Computed values

an N vacancy complexed with added hydrogen near the interface of a Si<sub>3</sub>N<sub>4</sub> film with its Si(001) substrate (in the amorphous Si<sub>3</sub>N<sub>4</sub>, 0.3 Å away from interface 1) was studied in HSE (remark: one site in one model; the passivant doesn't stay bonded at the defect; the defect moves or rebonds away from this site; includes a wider rearrangement of the stack; its depth differs with its charge; this method missed its lab check), where its thermodynamic transition level ε(+2/0) relative to the Si valence band maximum equals 0.87 eV.